Simulation summary

Q: What does transition-state theory on HSE06-D3(BJ)//r2SCAN+rVV10 give for the reaction O-[C4H12NSi]* + TiCl4 → O-TiCl3* + [C4H12NSi]Cl at a full inhibitor layer of bis(dimethylamino)dimethylsilane (bound by SiMe2(NMe2)2 + H* → SiC4H12N* + C2H7N; 2.1 per nm²), less one molecule per cell, on amorphous SiO2 surface with an OH density of 4.1 nm⁻² (at a gas pressure of 10 Pa, in a 1.45 nm² simulation cell) (remark: not checked against measurements; one patch of a glass that a learned potential made; the reference layer relaxed to a lower form; the slab has a lower form; with estimated vibrations)?
A: The log10 of the net rate per site in s⁻¹, ignoring competing reactions (150 °C) is -14.9, the log10 of the net rate per site in s⁻¹, ignoring competing reactions (250 °C) is -12.1 and the log10 of the net rate per site in s⁻¹, ignoring competing reactions (350 °C) is -10.1.

Task: estimate the transition-state theory on rev-vdW-DF2//r2SCAN+rVV10 result for the reaction Ru(tmm)(CO)3 → Ru(tmm)(CO)2* + CO* (Ru(tmm)(CO)3 = tricarbonyl(trimethylenemethane)ruthenium) at a full inhibitor layer of aniline (bound by aniline → C6H6N* + H*; 2.7 per nm²) on NiSi(010) without adsorbates, in the Pnma convention that takes b as the shortest axis (at a gas pressure of 10 Pa, in a 1.13 nm² simulation cell) (remark: not checked against measurements; from a constrained structure, not a true saddle; the slab has a lower form; with estimated vibrations).
Answer: Arrhenius activation energy of the reaction from the adsorbed state (250 °C) 1.20 eV, log10 of the rate constant of the reaction from the adsorbed state in s⁻¹ (250 °C) -0.6, log10 of the reverse rate constant in s⁻¹ (250 °C) 11.3 and log10 of the forward rate per site in s⁻¹, ignoring the reverse reaction (250 °C) -8.7

Task: estimate the scalar-relativistic r2SCAN result for the isolated neutral Ar–Sc diatomic system (lowest unrestricted SCF solution located).
Answer: expectation value of S² (1.1 Å apart) 3.89, expectation value of S² (1.2 Å apart) 0.75, expectation value of S² (1.3 Å apart) 0.75, expectation value of S² (1.4 Å apart) 0.76, expectation value of S² (1.5 Å apart) 0.76 and expectation value of S² (1.6 Å apart) 0.77

Task: estimate the rev-vdW-DF2 result for Ir2Si (Pnma).
Answer: harmonic enthalpy of formation at 298 K -0.437 eV/atom

Q: What does rev-vdW-DF2 give for *CH2C(C)C(C)CH2O → *CH2C(C)C(C)CHO + *H over Ru(0001) (remark: not checked against measurements)?
A: The reaction energy (each species adsorbed separately) is -0.28 eV.

Q: What does ωB97X-D3(BJ) give for gaseous Zr(NCO)(OMe)3⁺ (doublet, cation of: (isocyanato)trimethoxozirconium)?
A: The zero-point energy is 3.693 eV.

Task: estimate the optB88-vdW//rev-vdW-DF2 result for the reaction Co(NO)* → Co* + NO* on Al/Co-terminated CoAl(110) (remark: the same calculation in rev-vdW-DF2 missed its lab check; the saddle has no imaginary mode on a rigid slab; an earlier saddle may be higher).
Answer: activation barrier from the adsorbed reactant 0.30 eV

Task: estimate the r2SCAN + T-matrix and Boltzmann transport result for Au on Ga's site in zinc-blende GaAs (F-43m) (charge -2, no free-carrier scattering, 1e20 defects/cm³) (remark: this method missed its lab check on dopants that give free carriers).
Answer: lattice thermal conductivity at 300 K (with only the defect's mass change) 25.7 W/(m K)

Q: What does rev-vdW-DF2 give for Mo on Te's site beside a vacancy of Te in the same plane in free-standing monolayer 2H-MoTe2 (remark: the same atoms are lower as another defect; not checked against measurements)?
A: The formation energy when neutral (from bcc Mo and solid Te) is 6.00 eV, the formation energy when neutral (Mo-rich) is 5.47 eV and the formation energy when neutral (Te-rich) is 6.54 eV.

Q: What does optB88-vdW//rev-vdW-DF2 give for CCCC(CF)O_ads → CCCC(C)O_ads + F_ads on aluminum-terminated theta-phase CuAl2(001) (remark: not checked against measurements; the surface itself rearranges)?
A: The reaction energy (each species adsorbed separately) is -2.20 eV.

Task: estimate the ωB97M-V/SMD//B3LYP-D4 with no outer waters result for the aqueous conversion of [Cd(H3SiO4)(H2O)5]⁺ (octahedral, singlet, ligand bound by 1 O, protonated at O ×3) to [Cd(H3SiO4)(H2O)6]⁺ (pentagonal bipyramidal, singlet, ligand bound by 1 O, protonated at O ×3) (balanced by liquid water; ligand, in any protonation state: silicate) (remark: not checked against measurements).
Answer: standard Gibbs energy change at 25 °C 16.1 kJ/mol

Task: estimate the ωB97X-D3(BJ) result for gaseous MoI4⁺ (doublet, cation of: molybdenum tetraiodide).
Answer: zero-point energy 0.092 eV, lowest harmonic wavenumber 43 cm-1 and highest harmonic wavenumber 336 cm-1

Task: estimate the HSE06 on r2SCAN geometries result for an O atom (bonded to 3 Ga; 2.73 Å from the defect) at interstitial H (charge -1; as a hydroxyl; nearest metals Ga at 2.4 Å, Ga at 2.7 Å, Ga at 3.6 Å, Ga at 3.7 Å and Ga at 3.7 Å) in amorphous Ga2O3 (a-Ga2O3) (remark: such values missed their lab check; a learned potential made the glass; metals trap two of the electrons, and in HSE06 such forms are almost never as stable as charge +1).
Answer: quadrupole coupling C_Q of ¹⁷O 5.96 MHz

Task: estimate the ωB97M-V//r2SCAN+rVV10 result for the reaction Al* + 3 F* + SiCl4(g) → Al vacancy + AlF2Cl(g) + SiFCl3(g) at a top Al atom (originally bonded to 5 F) on α-AlF3(01-12) at its fivefold site (1.92 nm² cell) (remark: r2SCAN+rVV10 missed its lab check on which materials etch).
Answer: overall reaction energy per atom removed 5.15 eV

Task: estimate the DD-r2SCAN result for the N-H pair (N_O–H_i) in m-zirconium(IV) oxide (ground-state configuration in each charge state) (remark: the pair may not be bound; not checked against measurements).
Answer: lowest principal value of the elastic dipole (positive if it expands the crystal) (charge -2, Fermi level at the valence band top) -0.1 eV, middle principal value of the elastic dipole (positive if it expands the crystal) (charge -2, Fermi level at the valence band top) 6.0 eV and highest principal value of the elastic dipole (positive if it expands the crystal) (charge -2, Fermi level at the valence band top) 15.4 eV

Task: estimate the r2SCAN+rVV10 result for monoclinic P21/c HfO2 doped with 25% Sn on the cation sites (cell and ions relaxed to zero stress, single Hf24Sn8O64 SQS cell) (remark: not checked against measurements).
Answer: mean optical permittivity 4.50

Q: What does RPBE//rev-vdW-DF2 give for HF* → F* + H* on Ir(111)?
A: The activation barrier from the adsorbed reactant is 0.77 eV and the energy of the transition state relative to the gas-phase reactant is 0.74 eV.

Q: What does HSE06 on r2SCAN+rVV10 geometries give for a 5-layer stack of MoS2 in AbA BcB CaC AcA CbC stacking (site order: bottom to top, uppercase = anion) (remark: not checked against measurements)?
A: The mean electrostatic potential at layer 2's atoms minus layer 1's (from the bottom) is -43.4 mV, the mean electrostatic potential at layer 3's atoms minus layer 2's (from the bottom) is -51.9 mV, the mean electrostatic potential at layer 4's atoms minus layer 3's (from the bottom) is -1.1 mV and the mean electrostatic potential at layer 5's atoms minus layer 4's (from the bottom) is -56.2 mV.

Task: estimate the HSE06 ΔSCF on r2SCAN+rVV10 geometries result for a C atom (in C2F3O2; bonded to 2 O and C) of the adsorbed product of the step OH* + CF3COOH → O2CCF3* + H2O on hydroxyl-covered wurtzite-type ZnO(0001) bearing 5.6 bridge-bonded OH groups per square nanometer (adsorption density 0.92 nm⁻²) (remark: its lab check passed, but had no case like this; the slab has an unscreened polarization field; the slab's own field lowers the top's lines by roughly 0.2 eV against the substrate's; the product may have lower forms; less sure, as electrons probably drifted into a level that the hole pulls down).
Answer: core-level C 1s binding energy (from the vacuum level of the adsorbate-free surface, calibrated to one measured line) 292.61 eV

Task: estimate the scalar-relativistic MP2 result for the isolated neutral K–Bi diatomic system (lowest state found, referenced to the free atoms) (remark: not checked against measurements).
Answer: interaction energy (0.9 Å apart) 301.1 eV and interaction energy (1 Å apart) 200.7 eV

Task: estimate the ωB97X-D3(BJ) result for gaseous ZrCl3(Me-amd)⁺ (doublet, cation of: trichloro(N,N'-dimethylacetamidinato)zirconium).
Answer: shortest Zr-Cl distance (center to ligand) 2.299 Å, longest Zr-Cl distance (center to ligand) 2.314 Å, shortest Zr-N distance (center to ligand) 2.305 Å, longest Zr-N distance (center to ligand) 2.326 Å, smallest Cl-Zr-Cl angle 109 degrees and largest Cl-Zr-Cl angle 114 degrees

Task: estimate the r2SCAN+SOC + Boltzmann transport with a constant relaxation time result for Nb5B6 (Cmmm) (r2SCAN structure, axes a < c < b) (remark: the same calculation in r2SCAN missed its lab check on Hall coefficients for a constant mean free path).
Answer: ordinary weak-field Hall coefficient at 295 K (negative if electron-like) (field along a) -6.35 ×10⁻¹⁰ m³/C, ordinary weak-field Hall coefficient at 295 K (negative if electron-like) (field along b) -2.41 ×10⁻¹⁰ m³/C, ordinary weak-field Hall coefficient at 295 K (negative if electron-like) (field along c) -1.08 ×10⁻¹⁰ m³/C and ordinary weak-field Hall coefficient at 295 K (negative if electron-like) (averaged over directions) -3.28 ×10⁻¹⁰ m³/C

Q: What does DFT-r2SCAN give for an O atom (bonded to 2 In and 1 Ga; 3.25 Å from the defect) at interstitial H (charge -1; as a hydroxyl; nearest metals In at 2.7 Å, In at 2.7 Å, Ga at 2.9 Å, In at 3.0 Å and In at 3.0 Å) in a-In-Ga-O (cation ratio In:Ga = 1:1) (remark: not checked against measurements; a learned potential made the glass; metals trap two of the electrons, and in HSE06 such forms are almost never as stable as charge +1; without the cell's charged background, about 0.2 eV higher per unit of positive charge; with the core hole its sign may differ)?
A: The initial-state O 1s binding-energy shift (relative to its element's mean in the defect-free film) is -0.23 eV and the initial-state O 1s binding-energy shift (relative to the same atom without the defect) is 0.12 eV.

Task: estimate the r2SCAN on PBEsol geometries result for atomic site-swapping disorder in Ni2Al3 (P-3m1, trigonal) (S_LRO = 0.00, versus 1 for the ordered crystal and 0 for random site occupancy) (remark: the lattice partly rebuilt itself on relaxing; a cell changed shape, which a film might not allow).
Answer: rough share of the projected density of states at the Fermi level (on Al) 16 % and rough share of the projected density of states at the Fermi level (on Ni) 84 %

Task: estimate the r2SCAN+rVV10 result for bromine atom adsorbed on an amorphous Al2O3 film surface with 7.2 × 10¹⁴ OH/cm² (0.90/nm² coverage) (remark: not checked against measurements; one small patch, and a learned potential made the glass; the surface is metastable, as it has a lower form).
Answer: adsorption energy (negative if bound) -1.06 eV and adsorption energy (against half a free Br2 molecule) 0.11 eV

Q: What does ωB97X-D3(BJ) give for gaseous SeMeCl (name: chloro(methyl)selenium)?
A: The zero-point energy is 1.056 eV, the lowest harmonic wavenumber is 172 cm-1 and the highest harmonic wavenumber is 3200 cm-1.

Q: What does PBEsol + transition-state theory with r2SCAN vibrations give for V_Si on the Si-terminated (111) surface of CsCl-type RuSi (bulk-terminated, minimum-surface-energy termination) (remark: the same calculation in r2SCAN missed its lab check on pure metals' adatoms; this ideal face wouldn't be stable in equilibrium)?
A: The log10 of the defect's own diffusion coefficient in cm²/s at 300 °C is -6.9, the log10 of the surface mass-transport diffusivity δD in cm³/s at 100 °C (stoichiometric crystal) is -40.2, the log10 of the surface mass-transport diffusivity δD in cm³/s at 300 °C (stoichiometric crystal) is -29.2 and the log10 of the surface mass-transport diffusivity δD in cm³/s at 400 °C (stoichiometric crystal) is -26.2.

Q: What does DFT-PBEsol give for Gd/Ta co-substituted Pca2₁ Hf0.5Zr0.5O2 (Gd on 6.25% of cation sites, Ta on 6.25% of cation sites) (cell and ions relaxed to zero stress, single Hf14Zr14Gd2Ta2O64 SQS cell)?
A: The mean static permittivity (at fixed strain) is 25.0, the static permittivity along the long axis a (at fixed strain) is 21.9, the static permittivity along b (at fixed strain) is 27.9 and the static permittivity along the polar axis c (at fixed strain) is 25.3.

Task: estimate the ωB97X-D3(BJ) result for gaseous MoO2(SiClF2)Cl (remark: a species has a lower, rearranged form).
Answer: dipole moment 1.57 D

Q: What does PBE0-D3(BJ)//ωB97X-D3(BJ) give for the gas-phase dissociative electron attachment e⁻ + PMe2(NHtBu) → PMe2 + NHtBu⁻ (remark: not checked against measurements)?
A: The thermochemical threshold energy at 0 K is 2.49 eV.

Task: estimate the DFT-r2SCAN result for an extra Ru atom in amorphous Hf2Si2O5N2 (Fermi level at mid-gap) (remark: not checked against measurements; a learned potential made the glass).
Answer: most stable charge state 1 e

Task: estimate the PBE0-D3(BJ)//ωB97X-D3(BJ) result for the gas-phase dissociative electron attachment e⁻ + W(tBu)F5 → WF5⁻ + tBu (remark: not checked against measurements).
Answer: thermochemical threshold energy at 0 K -0.59 eV